Calculated properties

At the PBEsol level, a (0 0 1)-oriented surface of Al2MoO6 in #136 (film thickness 17.1 Å) shows a surface energy of 1.46 J/m2.
According to HSE06, Pd6AuSb2 in C2/m has a density of states within about 0.4 eV of the Fermi level of 0.338 states/eV per atom.
At the GAM level, Ba replacing Nb in NbO in #221 (substituted fraction x = 1/12) (remark: doubtful: it includes the strain energy of another functional's geometry) shows a substitution energy of 3.44 eV.
According to PBEsol, Ge replacing In (next to 8 Ag and 4 In) in Ag5In3 in #65 (substituted fraction x = 1/12) has a density of states within about 0.4 eV of the Fermi level of 0.303 states/eV per atom.
According to r2SCAN, the (11-20) surface of TaWMo2C4 in P3m1 (7.3 Å film) has a surface energy of 3.46 J/m2.
According to PBEsol, the neutral O vacancy (site 8 of 9) in TiNbO4 in #8 (36-site supercell) has a density of states within about 0.4 eV of the Fermi level of 0.384 states/eV per atom.
According to optB86b-vdW, Pt replacing Al (6-fold site) in sillimanite (Al2SiO5) in #62 (substituted fraction x = 1/8) has a net spin moment of the cell of 1 μB and a largest spin moment on one atom of 0.639 μB.
According to r2SCAN, the neutral Si vacancy (next to 3 Ge and 1 Si) in Sn5Ge4Si3 in #8 (36-atom supercell, elemental reference states) has a formation energy of 0.24 eV.
According to v2-sregTM, Ru replacing Al in CsCl-type FeAl (substituted fraction x = 1/16) (remark: doubtful) has a net spin moment of the cell of 11.29 μB.
At the N12 level, MnPt4Fe5 in #83 shows a net magnetic moment of 1.84 μB/atom.
According to MACE-MPA-0 (machine-learned potential), B replacing Sn in α-PbO2-type SnO2 in #60 (substituted fraction x = 1/8) has a substitution energy of 1.75 eV.
At the PBEsol level, Rb2CuAuI4Br2 in #69 shows a volume of 34.8 Å³/atom.
In experiments on InN (phase not stated), the band gap is 0.7 eV (typical value). At the PBEsol level, InN in #136 shows a computed band gap of 0.00 eV.
According to r2SCAN, Sr3Al2Ge4 in C2/m has a volume of 24.6 Å³/atom.
According to HSE06, a (0 0 1)-oriented surface of wolframite-type MgMoO4 in #13 (film thickness 4.9 Å) has a mean distance to the nearest neighbour of 1.779 Å, a distance between the film's outermost nuclei of 4.146 Å and a shortest distance between two atoms of 1.741 Å.
According to PBEsol, neutral antisite Zn on the vanadium sublattice (7-fold site) in ZnV2O6 in #38 (36-site supercell) (remark: doubtful: the moment doesn't fit the electron count, so bands are partly filled on this k-mesh) has a net spin moment of the cell of 2.752 μB and a largest spin moment on one atom of 1.285 μB.